First-principles data

HSE06, on the structure from r2SCAN predicts that Cd1 Na2 O2 in No. 60 has an electronic permittivity in HSE06 of 3.39.
r²SCAN gives AuSb8 in P-1 an energy of formation of 0.0 eV/atom.
LDA predicts that Ga1 Ni3 Te2 in No. 194 has a volume of 17 Å³/atom.
r2SCAN, from the optical spectrum predicts that Ca1 Lu3 Pd4 in No. 229 has a plasma energy of the free electrons of 6.28 eV.
anisotropic Eliashberg theory in PBEsol predicts that TiMo in Fd-3m has a superconducting temperature by anisotropic Eliashberg theory of 13.0 K. Measurements on Ti0.5Mo0.5 (alloy, β, Im-3m) find a superconducting temperature of 1.8 K (polycrystal, quenched from 1100 °C, magnetic).
r2SCAN+rVV10 gives Cu1 La1 Se2 in No. 14 (temperature: 300) a share of the heat-carrying phonons' scattering that is by four-phonon collisions at 300 K by the Boltzmann equation in r2SCAN of 13 % and a free path beyond which half of the heat is carried at 300 K by the Boltzmann equation in r2SCAN of 28.3 nm.
anisotropic Eliashberg theory in PBEsol gives B2 Ir2 La1 in No. 139 a superconducting temperature by anisotropic Eliashberg theory of 0.0 K.
r²SCAN gives Nb2Pt in Cmmm a density of 12.37 g/cm³, an energy above competing phases of 13 meV/atom, a cohesive energy of 6.71 eV/atom and a states at Fermi level of 0.75 per eV per atom.
r²SCAN predicts that Br1 H1 O1 Pb1 in No. 160 has a net moment of 0.0 μB/atom.
r²SCAN predicts that Pr3AgO6 in P-1 has a static permittivity of 19.
r2SCAN+rVV10 gives As1 Ga2 Se6 Tl1 in No. 1 (remark: without LO-TO splitting) a top optical phonon of 294 cm-1.
r²SCAN gives Al1 Li1 O2 in No. 42 a density of 2.18 g/cm³ and an energy above competing phases of 156 meV/atom. Experimentally, Al1 Li1 O2 (phase not stated) has a density of 2.554 g/cm³.
r2SCAN+rVV10 gives Hg1 Li3 N1 in No. 221 a volume of 13 Å³/atom.
r2SCAN+rVV10 with independent particles and G0W0's gap predicts that InCl3 in C2/m has an electronic permittivity by independent particles of 3.09.
GGA-PBEsol gives Cu2 Mg3 Sn3 in No. 44 (compare: mixture) a volume in PBEsol of 21.28 Å³ per atom and a formation energy in PBEsol of -0.124 eV per atom.
r²SCAN predicts that Be1 H1 Ni2 in No. 119 has a volume of 8 Å³/atom.
r²SCAN predicts that B2 Hg1 O6 Sn1 in No. 148 has a calculated band gap of 2.4 eV.
HSE predicts that Cl4 Nb1 in No. 12 has a calculated band gap of 2.0 eV.
r²SCAN gives Au2 Na1 Sb1 in No. 225 a volume of 20 Å³/atom.
r2SCAN+rVV10 gives Al1 Ga1 Hg1 Se4 in No. 82 a volume of 25 Å³/atom.
r2SCAN+rVV10 gives CuC2N3 in Cmcm a lowest optical vibration of 15 cm⁻¹, a highest vibration at Γ, with the longitudinal shift of 2397 cm⁻¹, a total width of the hyperbolic ranges of 164 cm⁻¹ and a lowest polar vibration of 43 cm⁻¹.
r²SCAN predicts that Al3 Li4 Zn1 in No. 160 has a lowest plasma frequency of any direction of 5.24 eV, a highest plasma frequency of any direction of 5.27 eV, a root-mean-square Fermi velocity of 9.57 10⁵ m/s, a resistivity times mean free path of 17.8 10⁻¹⁶ Ω m², a resistivity times mean free path, along the best axis of 17.6 10⁻¹⁶ Ω m² and a resistivity times mean free path, along the worst axis of 18.1 10⁻¹⁶ Ω m².
r2SCAN, from the optical spectrum gives Li2Pt3Al6 in Immm a plasma energy of the free electrons of 6.82 eV.
r2SCAN+rVV10 gives La2TeI2 in P-3m1 a spin polarisation of the current, negative for the minority spin of 0.0 %, a root-mean-square Fermi velocity of 4.43 10⁵ m/s, a lowest plasma frequency of any direction of 0.38 eV, a resistivity times mean free path of 33.7 10⁻¹⁶ Ω m², a resistivity times mean free path, along the best axis of 22.6 10⁻¹⁶ Ω m² and a highest plasma frequency of any direction of 3.25 eV.